Computed values

GGA-PBE run on hexagonal MoTaN2Br2 (P-6m2) (remark: doubtful: it includes the strain energy of another functional's geometry) finished: ΔE_f = 0.04 eV/atom
MACE-MPA-0 (machine-learned potential) run on monoclinic SnAuAg2 (Pm) finished: ΔE_f = -0.06 eV/atom
MACE-MPA-0 (machine-learned potential) run on rhombohedral GaY4N5 (R-3m) finished: ΔE_f = -1.35 eV/atom
GGA-PBEsol run on rhombohedral AlSc3YN5 (R3m) finished: ΔE_f = -1.82 eV/atom